BEEF-vdW on rev-vdW-DF2 geometries gives an ordered monolayer of the phosphonic acid C12H27O3P (R-PO(OH)2 → RPO3H* + ½ H2, R = dodecyl) on bare Ir(111) surface (molecules packed at 3.93 per nm², 1 to a cell) (remark: not checked against measurements; a thicker slab probably binds a little more strongly) a ΔE_rxn per molecule (vs uncoated surface + gas, negative if favourable) of -1.48 eV.
HSE06 (relaxed in HSE06) gives O at an interstitial site in amorphous In-Zn oxide (In:Zn = 1:3 at. ratio) (at a site where it rests at charge 0 as a peroxide ion, with O bonded to Zn at 1.94 Å, In at 2.17 Å, and O bonded to Zn at 1.98 Å, In at 2.24 Å, In at 2.63 Å) (remark: a learned potential made the glass; not checked against measurements, and a related check on crystals missed; one site in one model; includes a lasting rearrangement of the glass) a correlation energy U including structural relaxation of -0.88 eV.
B2GP-PLYP-D3(BJ)//ωB97X-D3(BJ) predicts that the gas-phase electron-impact dissociative ionization Ir(SiH3)(CO)4 + e⁻ → CO⁺ + Ir(SiH3)(CO)3 + 2e⁻ (remark: not checked against measurements) has a thermochemical onset at 0 K of 15.32 eV.
PBE0-D3(BJ)//ωB97X-D3(BJ) predicts that the gas-phase dissociative electron attachment e⁻ + B(CH2Ph)Cl2 → B(CH2Ph)Cl + Cl⁻ (remark: not checked against measurements) has a thermochemical onset at 0 K of 1.62 eV.
r²SCAN-D4//ωB97X-D3(BJ) predicts that the reaction AlH2Cl(g) + e⁻ → AlH2⁻(g) + Cl(g) (remark: not checked against measurements) has a thermochemical onset at 0 K of 4.12 eV.
PBE0-D3(BJ)/SMD//B3LYP-D4 with 12 explicit outer waters gives [Co(NH3)(H2O)5]³⁺(aq) ⇌ [Co(NH3)(OH)(H2O)4]²⁺(aq) + H⁺(aq) (remark: the same calculation in ωB97M-V/SMD missed its lab check; the method's mean absolute error on like measurements is 2.2 log units) a −log₁₀ Ka (T = 25 °C) of 2.3.
a collision-limit estimate on CCSD(T)//PBE0-D3(BJ) predicts that the gas-phase reaction [Ga(NH2)3]2 → 2 Ga(NH2)3 (remark: not checked against measurements) has a log10 of an upper bound on the high-pressure rate constant in s⁻¹ at 200 °C of 0.4, a log10 of an upper bound on the high-pressure rate constant in s⁻¹ at 300 °C of 3.6 and a log10 of an upper bound on the high-pressure rate constant in s⁻¹ at 400 °C of 5.9.
r²SCAN+rVV10 predicts that Ag grown pseudomorphically on Ir(111) (2 monolayers) has a vacuum level relative to the Fermi level of 4.78 eV, a shortest bond from the contact layer to a substrate Ir atom of 2.87 Å, a Bader charge per atom in the first layer of 0.08 e, a layer-resolved Hirshfeld spin moment per atom of the top layer, absolute value of 0.00 Bohr magnetons and a d-band center of the top layer relative to the Fermi level of -4.59 eV.
optB88-vdW//r²SCAN+rVV10 gives the reaction O-H* + MoCp2H2 → O-MoH(C5H5)2* + H2 (MoCp2H2 = bis(cyclopentadienyl)dihydridomolybdenum) at a full inhibitor layer of (dimethylamino)trimethylsilane (bound by SiMe3(NMe2) + H* → SiC3H9* + C2H7N; 2.8 per nm²) on a-SiO2 (4.1 OH/nm²) (1.45 nm² supercell) (remark: not checked against measurements; from a constrained structure, not a true saddle; one patch of a glass that a learned potential made; the slab has a lower form) an apparent activation energy relative to the separated reactants of 2.78 eV, a surface reaction barrier starting from the adsorbed state of 3.57 eV and a ΔE‡ shift of the TS level by the inhibitor (inhibited − uninhibited, best site on each) of 2.95 eV.
DFT (PBEsol) gives Pt2ScSi (space group Cmcm) (r2SCAN-relaxed structure, a < c < b) a mean Fermi velocity vF of 6.00 ×10⁵ m/s.
r2SCAN meta-GGA gives Fe-doped, O-deficient tetragonal ZrO2 (P42/nmc) with Fe on 18.8% of cation sites and compensating vacancies on 4.69% of O sites (0 GPa, Zr26Fe6O61 quasirandom supercell, single configuration) (remark: the same calculation in r2SCAN+rVV10 missed its lab check; the tetragonal cell is distorted, and is tetragonal only on average; an electronic state is unsure) a relative energy (polar Pca2_1 phase = 0) of -31.1 meV per formula unit.
optB88-vdW//rev-vdW-DF2 gives Rh(CH2CHCH2)3 adsorbed on Rh(111) precovered with 3.2 CH2CHCH2 per nm² (1.57 nm² cell) (remark: the same calculation in rev-vdW-DF2 missed its lab check on clean surfaces) a surface binding energy of the adsorbate, Eb (negative if bound) of -0.62 eV.